Computed values

| Formula | Case | Method | Remark | Base-10 logarithm of the reaction probability per incident gas molecule at 300 °C, if not blocked by the layer |
|---|---|---|---|---|
| HCOOH* → HCOO* + H* on Ru(10-15) with 1.2 chd per nm² | 1.69 nm² cell, chd: 1,3-cyclohexadiene | harmonic transition-state theory on rev-vdW-DF2 | this method missed its lab check on clean surfaces' barriers; any barrier to entering the layer is left out | 0.0 |